{"compound": "Mn-Ga compound MnGa₆", "space_group": "P2₁/m", "system": "(011) surface plane", "method": "r²SCAN", "surface energy γ [J/m²]": 0.7}
{"compound": "Sr6Bi2Se3", "space_group": "C2/m", "method": "r²SCAN", "net magnetization [Bohr magnetons per atom]": 0.0}
{"compound": "Ba-Pd-Sn compound BaPd₂Sn", "space_group": "Pmmn", "method": "r²SCAN", "density [g/cm³]": 7.49, "decomposition energy (negative if stable) [meV/atom]": -34, "cohesive energy of the solid [eV per atom]": 4.13, "DOS(E_F) [per eV per atom]": 0.61}
{"compound": "aluminum vanadium nitride (Al₃₅VN₃₆)", "space_group": "P3m1", "method": "r²SCAN", "remark": "the magnetic order is undecided", "net magnetization [Bohr magnetons per atom]": 0.0}
{"compound": "Be2Sn3Se3S3Cl4", "space_group": "P-1", "system": "(10-3) surface", "method": "r²SCAN", "surface energy γ [J/m²]": 0.1}
{"compound": "LaSi₂ (lanthanum disilicide)", "space_group": "P4₃32", "system": "(110) surface plane", "method": "r²SCAN", "surface energy γ [J/m²]": 0.6}
{"compound": "cesium gold fluoride (Cs₂AuF)", "space_group": "Pnma", "system": "(102) surface plane", "method": "r2SCAN+rVV10", "surface energy γ [J/m²]": 0.2}
{"compound": "AlGaCuLiS₄", "space_group": "P222₁", "method": "HSE", "theoretical VBM–CBM gap [eV]": 3.2}
{"compound": "Yb4Mg2Sb2S3", "space_group": "P-3m1", "method": "r2SCAN+rVV10", "bulk modulus B [GPa]": 55}
{"compound": "Mo₂HfMnMg₂Ba₆O₁₈", "space_group": "I4/mmm", "method": "r2SCAN+U", "theoretical VBM–CBM gap [eV]": 1.8}
{"compound": "LaSr₄SbTe₂Se₂", "space_group": "R3m", "system": "neutral V_Se center", "method": "r2SCAN+rVV10", "total magnetic moment change ΔM upon vacancy formation [μ_B]": 0.00}
{"compound": "Hf3Al3N", "space_group": "Fd-3m", "method": "r²SCAN", "shear elastic modulus [GPa]": 100, "elastic modulus [GPa]": 247}
{"compound": "lanthanum praseodymium gallium oxide (LaPr₃Ga₄O₁₂)", "space_group": "Pm", "method": "r²SCAN", "remark": "4f moments left out", "net magnetization [Bohr magnetons per atom]": 0.0}
{"compound": "magnesium zirconium tungsten oxide (Mg₂₀Zr₉WO₄₀)", "space_group": "C2/m", "method": "r²SCAN", "ΔE_f [eV per atom]": -3.1}
{"compound": "Sr7Mg5Cd12As16", "space_group": "Cm", "method": "r²SCAN", "net magnetization [Bohr magnetons per atom]": 0.0}
{"compound": "lithium zinc aluminum sulfide (LiZn₂AlS₄)", "space_group": "Pc", "method": "r²SCAN", "electron DOS mass [m_e]": 0.28, "hole DOS mass [m_e]": 1.55, "smallest vertical gap to the next band up among states near the conduction band edge [eV]": 0.55, "m*_e along the lightest axis [m_e]": 0.23, "effective electron mass m_n* in the direction of largest mass [m_e]": 0.34, "energy of the lowest opposite-spin conduction state above the conduction band minimum [eV]": 0.00}
{"compound": "lanthanum tin vanadium sulfide (La₆Sn₆V₅S₂₂)", "space_group": "P1̄", "method": "r2SCAN+D4", "ΔE_f [eV per atom]": -1.5}
{"compound": "MgNiO2", "space_group": "P4/m", "method": "HSE06, of the electrons alone, at long wavelengths", "index of refraction": 1.996, "birefringence Δn": 0.034}
{"compound": "Fe-Al compound Fe₅Al₄", "space_group": "I4/mmm", "method": "r²SCAN", "bulk modulus B [GPa]": 137}
{"compound": "Ra-Al compound RaAl₄", "space_group": "I4/mmm", "method": "r²SCAN", "ΔE_f [eV per atom]": -0.2}
{"compound": "magnesium ruthenium tungsten oxide (Mg₁₁RuW₁₂O₄₈)", "space_group": "P2", "method": "r2SCANh", "ΔE_f [eV per atom]": -2.6}
{"compound": "lanthanum nickel oxide (LaNiO₃)", "space_group": "R3̄", "method": "r²SCAN", "ΔE_f [eV per atom]": -2.4}
{"compound": "Al₃₄N₃₆H₆", "space_group": "Cm", "method": "r²SCAN", "volume per atom [A^3/atom]": 10}
{"compound": "CsRb₁₁O₁₂C₁₂N₁₂", "space_group": "C2", "system": "(101) surface plane", "method": "r²SCAN", "surface energy γ [J/m²]": 0.2}